Simulation summary

wurtzite GaN (space group P63mc), interstitial W, charge +2, spin 1, about Cs symmetry; r2SCAN on HSE06 geometries; total spin population on the Ga atoms: 0.15 electrons; total spin population on the N atoms: 0.43 electrons; total spin population on the W atoms: 1.43 electrons